DFT results

amorphous In-Zn oxide (In:Zn = 5:1), O atom (bonded to 4 In at 2.10 to 2.49 Å), defect-free, quenched sample 6 by LAK on r²SCAN geometries (remark: such values missed their lab check; a learned potential made the glass) => ¹⁷O QCC (C_Q) -2.93 MHz
amorphous In-Ga-Zn oxide (In:Ga:Zn = 2:1:2), O atom (bonded to 2 In and 1 Zn; to 2 In, 1 Ga and 1 Zn without the defect; 3.10 Å from the defect) at interstitial H (charge +1; as a hydroxyl; nearest metals Zn at 2.5 Å, In at 2.7 Å, Zn at 2.7 Å, In at 2.8 Å and In at 3.5 Å) by LAK on r²SCAN geometries (remark: such values missed their lab check; a learned potential made the glass; includes a lasting rearrangement of the glass; the sign means little, as η is near 1) => ¹⁷O QCC (C_Q) -3.24 MHz
amorphous InGaZnO₄ with a low mass density of 5.53 g cm⁻³, O atom (bonded to 4 Zn; to 5 Zn without the defect; 3.41 Å from the defect) at an O vacancy (charge +2; the missing O was bonded to 1 In, 1 Ga and 2 Zn; nearest metals Zn at 1.5 Å, Ga at 2.3 Å, In at 2.4 Å, Ga at 3.2 Å and Zn at 3.3 Å) by HSE06 on r²SCAN geometries (remark: such values missed their lab check; a learned potential made the glass) => ¹⁷O QCC (C_Q) -2.05 MHz
amorphous In-Zn oxide (In:Zn = 2:1), O atom (bonded to 2 In and 2 Zn; 2.88 Å from the defect) at an O vacancy holding one H (charge +1; as H on metal; the missing O was bonded to 3 In and 1 Zn; nearest metals In at 2.0 Å, Zn at 2.2 Å, In at 2.2 Å, In at 2.7 Å and Zn at 3.3 Å) by HSE06 on r²SCAN geometries (remark: such values missed their lab check; a learned potential made the glass) => ¹⁷O QCC (C_Q) 3.30 MHz
amorphous 5:1:6 indium-gallium-zinc oxide, O atom (of a hydroxyl; neighbours Zn at 1.96 Å (which has 4 O), Ga at 2.15 Å (5 O), In at 2.31 Å (5 O); H at 0.991 Å; 0.99 Å from the defect) at interstitial H (charge -1; as a hydroxyl; nearest metals Ga at 2.4 Å, In at 2.5 Å, Ga at 2.5 Å, Zn at 2.6 Å and Zn at 2.6 Å) by LAK on r²SCAN geometries (remark: such values missed their lab check; a learned potential made the glass; it may ionize in a larger cell; metals trap two of the electrons, and in HSE06 such forms are almost never as stable as charge +1; includes a lasting rearrangement of the glass) => ¹⁷O QCC (C_Q) -5.40 MHz, EFG asymmetry parameter η 0.49
amorphous 1:3:6 indium-gallium-zinc oxide, O atom (of a hydroxyl; neighbours Ga at 1.86 Å (which has 4 O), Zn at 1.97 Å (4 O); H at 1.018 Å; 1.02 Å from the defect) at interstitial H (charge +1; as a hydroxyl; nearest metals Ga at 2.2 Å, Zn at 2.3 Å, Zn at 2.3 Å, Zn at 2.7 Å and Zn at 2.8 Å) by HSE06 on r²SCAN geometries (remark: such values missed their lab check; a learned potential made the glass; includes a lasting rearrangement of the glass) => ¹⁷O QCC (C_Q) 6.20 MHz, EFG asymmetry parameter η 0.06
amorphous Ga-Zn oxide (Ga:Zn = 1:5), O atom (bonded to 4 Zn; 3.57 Å from the defect) at interstitial H (charge +1; as a hydroxyl; nearest metals Zn at 2.4 Å, Zn at 2.5 Å, Zn at 2.6 Å, Zn at 2.8 Å and Zn at 2.8 Å) by LAK on r²SCAN geometries (remark: such values missed their lab check; a learned potential made the glass) => ¹⁷O QCC (C_Q) -2.30 MHz
amorphous 2:3:1 indium-gallium-zinc oxide, O atom (bonded to 2 In and 1 Ga at 1.83 to 2.19 Å), quenched structure 6, no defects by r²SCAN with semicore states (remark: such values missed their lab check; a learned potential made the glass) => ¹⁷O QCC (C_Q) 5.51 MHz
amorphous oxide of In and Ga in the atomic ratio 2:1, O atom (neighbours In at 2.10 Å (which has 5 O), In at 2.11 Å (6 O), In at 2.15 Å (6 O); 3.66 Å from the defect) at interstitial H (charge -1; as H on metal; nearest metals Ga at 1.7 Å, In at 1.9 Å, In at 2.9 Å, In at 3.2 Å and Ga at 3.6 Å) by HSE06 on r²SCAN geometries (remark: such values missed their lab check; a learned potential made the glass; usually not the lowest form at this charge) => ¹⁷O QCC (C_Q) 4.98 MHz, EFG asymmetry parameter η 0.26
amorphous 1:2:1 indium-gallium-zinc oxide, O atom (bonded to 2 Ga and 2 Zn; 3.39 Å from the defect) at an O vacancy (charge 0; the missing O was bonded to 2 Ga and 1 Zn; nearest metals Ga at 1.6 Å, Ga at 1.9 Å, Zn at 2.6 Å, Ga at 3.0 Å and Ga at 3.1 Å) by r²SCAN (remark: such values missed their lab check; a learned potential made the glass) => ¹⁷O QCC (C_Q) -3.71 MHz, EFG asymmetry parameter η 0.31
amorphous In-Ga-Zn oxide (In:Ga:Zn = 2:1:3), O atom (bonded to 1 In and 2 Zn; to 2 In and 2 Zn without the defect; 2.28 Å from the defect) at an O vacancy holding two H (charge +2; as one H on metal and a hydroxyl; the missing O was bonded to 1 Ga and 3 Zn; nearest metals Zn at 1.9 Å, Zn at 2.0 Å, Zn at 2.3 Å, Ga at 3.1 Å and Zn at 3.4 Å) by LAK on r²SCAN geometries (remark: such values missed their lab check; a learned potential made the glass) => ¹⁷O QCC (C_Q) 3.39 MHz
amorphous In-Zn oxide (In:Zn = 1:5), O atom (bonded to 4 Zn; 3.37 Å from the defect) at two interstitial H from a split H2 (charge 0; as one H on metal and a hydroxyl; the metals nearest to either H are Zn at 1.6 Å, Zn at 2.4 Å, Zn at 2.5 Å, In at 2.6 Å and In at 2.7 Å) by HSE06 on r²SCAN geometries (remark: such values missed their lab check; a learned potential made the glass; includes a lasting rearrangement of the glass) => ¹⁷O QCC (C_Q) -1.89 MHz
amorphous oxide of Ga and Zn in the atomic ratio 5:1, O atom (bonded to 2 Ga and 1 Zn; 2.57 Å from the defect) at an O vacancy with two H 2.7 and 4.2 Å away (charge +2; as one H on metal and a hydroxyl; the missing O was bonded to 3 Ga; the metals nearest to the vacant site are Ga at 2.0 Å, Ga at 2.1 Å, Ga at 2.4 Å, Ga at 2.8 Å and Ga at 3.4 Å) by r²SCAN (remark: such values missed their lab check; a learned potential made the glass) => ¹⁷O QCC (C_Q) -5.33 MHz, EFG asymmetry parameter η 0.84
amorphous In-Ga oxide (In:Ga = 1:5), O atom (bonded to 2 In and 1 Ga at 1.82 to 2.13 Å), defect-free, quenched sample 7 by LAK on r²SCAN geometries (remark: such values missed their lab check; a learned potential made the glass) => ¹⁷O QCC (C_Q) 4.65 MHz
amorphous In-Ga-Zn oxide (In:Ga:Zn = 1:4:1), O atom (bonded to 1 In, 2 Ga and 1 Zn; to 1 In and 2 Ga without the defect; 2.52 Å from the defect) at an O vacancy holding two H (charge 0; as two H on metals; the missing O was bonded to 3 Ga and 1 Zn; nearest metals Ga at 1.7 Å, Ga at 2.0 Å, Ga at 2.4 Å, Zn at 2.7 Å and Ga at 3.5 Å) by LAK on r²SCAN geometries (remark: such values missed their lab check; a learned potential made the glass) => ¹⁷O QCC (C_Q) 4.33 MHz
amorphous 4:1:1 indium-gallium-zinc oxide, O atom (bonded to 1 In, 1 Ga and 1 Zn; to 1 In, 1 Ga and 2 Zn without the defect; 3.32 Å from the defect) at an O vacancy (charge +2; the missing O was bonded to 3 In; nearest metals In at 2.3 Å, In at 2.5 Å, In at 2.8 Å, In at 3.0 Å and In at 3.1 Å) by HSE06 on r²SCAN geometries (remark: such values missed their lab check; a learned potential made the glass) => ¹⁷O QCC (C_Q) 3.54 MHz
amorphous 1:1:2 indium-gallium-zinc oxide, O atom (neighbours Zn at 1.92 Å (which has 3 O), Ga at 1.93 Å (4 O), Zn at 2.11 Å (5 O), In at 2.17 Å (6 O); 2.55 Å from the defect) at an O vacancy holding one H (charge -1; as H on metal; the missing O was bonded to 1 In, 1 Ga and 2 Zn; nearest metals In at 1.7 Å, Zn at 2.1 Å, Zn at 2.2 Å, Ga at 2.6 Å and Ga at 3.5 Å) by LAK on r²SCAN geometries (remark: such values missed their lab check; a learned potential made the glass; metals trap two of the electrons, and in HSE06 such forms are almost never as stable as charge +1; the sign means little, as η is near 1) => ¹⁷O QCC (C_Q) -1.79 MHz, EFG asymmetry parameter η 0.77
amorphous oxide of Ga and Zn in the atomic ratio 1:1, O atom (bonded to 2 Ga and 1 Zn; 2.98 Å from the defect) at an O vacancy holding one H (charge +1; as H on metal; the missing O was bonded to 1 Ga and 2 Zn; nearest metals Zn at 1.6 Å, Zn at 1.9 Å, Ga at 2.8 Å, Ga at 3.2 Å and Ga at 3.4 Å) by HSE06 on r²SCAN geometries (remark: such values missed their lab check; a learned potential made the glass; includes a lasting rearrangement of the glass) => ¹⁷O QCC (C_Q) -4.25 MHz
amorphous Ga₂O₃ (a-Ga₂O₃), O atom (bonded to 3 Ga; 2.47 Å from the defect) at an O vacancy holding two H (charge +2; as one H on metal and a hydroxyl; the missing O was bonded to 3 Ga; nearest metals Ga at 1.9 Å, Ga at 2.3 Å, Ga at 2.5 Å, Ga at 2.7 Å and Ga at 2.9 Å) by LAK on r²SCAN geometries (remark: such values missed their lab check; a learned potential made the glass) => ¹⁷O QCC (C_Q) 4.55 MHz
amorphous 3:1:1 indium-gallium-zinc oxide, O atom (bonded to 1 In and 2 Ga; 3.79 Å from the defect) at interstitial H (charge -1; as H on metal; nearest metals Zn at 1.6 Å, Ga at 1.8 Å, In at 3.1 Å, In at 3.3 Å and In at 3.3 Å) by r²SCAN (remark: such values missed their lab check; a learned potential made the glass; usually not the lowest form at this charge) => ¹⁷O QCC (C_Q) 4.77 MHz, EFG asymmetry parameter η 0.26
amorphous 3:2:1 indium-gallium-zinc oxide, O atom (bonded to 1 In, 1 Ga and 1 Zn; 3.56 Å from the defect) at an O vacancy (charge 0; the missing O was bonded to 3 In; nearest metals In at 1.9 Å, In at 1.9 Å, In at 2.5 Å, In at 3.0 Å and Ga at 3.4 Å) by HSE06 on r²SCAN geometries (remark: such values missed their lab check; a learned potential made the glass) => ¹⁷O QCC (C_Q) 6.42 MHz
amorphous oxide of In and Zn in the atomic ratio 1:2, O atom (bonded to 1 In and 3 Zn at 1.95 to 2.15 Å), quenched structure 7, no defects by r²SCAN with semicore states (remark: such values missed their lab check; a learned potential made the glass; the sign means little, as η is near 1) => ¹⁷O QCC (C_Q) 1.89 MHz
amorphous In-Ga oxide (In:Ga = 1:2), O atom (bonded to 1 In and 2 Ga; 3.11 Å from the defect) at an O vacancy holding two H (charge +2; as one H on metal and a hydroxyl; the missing O was bonded to 2 Ga; nearest metals Ga at 1.8 Å, Ga at 2.0 Å, Ga at 2.7 Å, In at 3.3 Å and In at 3.5 Å) by HSE06 on r²SCAN geometries (remark: such values missed their lab check; a learned potential made the glass) => ¹⁷O QCC (C_Q) 5.51 MHz
amorphous oxide of Ga and Zn in the atomic ratio 2:1, O atom (bonded to 2 Ga and 1 Zn; 3.00 Å from the defect) at an O vacancy with one H 4.1 Å away (charge -1; as H on metal; the missing O was bonded to 2 Ga and 1 Zn; the metals nearest to the vacant site are Zn at 1.3 Å, Ga at 1.4 Å, Ga at 2.5 Å, Ga at 3.3 Å and Ga at 3.7 Å) by LAK on r²SCAN geometries (remark: such values missed their lab check; a learned potential made the glass; metals trap two of the electrons; includes a lasting rearrangement of the glass) => ¹⁷O QCC (C_Q) 4.52 MHz
amorphous Ga-Zn oxide (Ga:Zn = 1:2), O atom (bonded to 2 Ga and 1 Zn; to 1 Ga and 3 Zn without the defect; 3.47 Å from the defect) at an O vacancy holding one H (charge +1; as H on metal; the missing O was bonded to 1 Ga and 3 Zn; nearest metals Zn at 1.7 Å, Zn at 2.3 Å, Zn at 2.5 Å, Zn at 2.6 Å and Ga at 3.3 Å) by HSE06 on r²SCAN geometries (remark: such values missed their lab check; a learned potential made the glass; includes a lasting rearrangement of the glass) => ¹⁷O QCC (C_Q) 2.65 MHz
amorphous In-Ga oxide (In:Ga = 1:1), O atom (bonded to 3 In; 3.40 Å from the defect) at an O vacancy (charge +2; the missing O was bonded to 3 In and 1 Ga; nearest metals In at 2.3 Å, Ga at 2.4 Å, In at 2.6 Å, In at 2.8 Å and In at 3.8 Å) by HSE06 on r²SCAN geometries (remark: such values missed their lab check; a learned potential made the glass) => ¹⁷O QCC (C_Q) 4.04 MHz
amorphous oxide of In and Zn in the atomic ratio 1:3, O atom (bonded to 5 Zn at 2.00 to 2.19 Å), quenched structure 7, no defects by LAK on r²SCAN geometries (remark: such values missed their lab check; a learned potential made the glass) => ¹⁷O QCC (C_Q) 1.52 MHz
amorphous In-Ga-Zn oxide (In:Ga:Zn = 10:1:1), O atom (bonded to 4 In at 2.09 to 2.35 Å), defect-free, quenched sample 5 by LAK on r²SCAN geometries (remark: such values missed their lab check; a learned potential made the glass) => ¹⁷O QCC (C_Q) 2.59 MHz
amorphous 5:1:3 indium-gallium-zinc oxide, O atom (of a hydroxyl; neighbours Zn at 2.02 Å (which has 4 O), Zn at 2.03 Å (4 O), Zn at 2.08 Å (4 O); H at 0.997 Å; 1.0 Å from the defect) at interstitial H (charge +1; as a hydroxyl; nearest metals Zn at 2.3 Å, Zn at 2.4 Å, Zn at 2.6 Å, In at 2.8 Å and Zn at 3.0 Å) by LAK on r²SCAN geometries (remark: such values missed their lab check; a learned potential made the glass) => ¹⁷O QCC (C_Q) -4.32 MHz, EFG asymmetry parameter η 0.52
amorphous oxide of In and Ga in the atomic ratio 3:1, O atom (bonded to 2 In and 1 Ga at 1.81 to 2.13 Å), quenched structure 5, no defects by LAK on r²SCAN geometries (remark: such values missed their lab check; a learned potential made the glass) => ¹⁷O QCC (C_Q) 4.69 MHz
amorphous oxide of In and Zn in the atomic ratio 1:1, O atom (bonded to 1 In and 2 Zn at 1.87 to 2.11 Å), quenched structure 5, no defects by r²SCAN with semicore states (remark: such values missed their lab check; a learned potential made the glass) => ¹⁷O QCC (C_Q) 5.14 MHz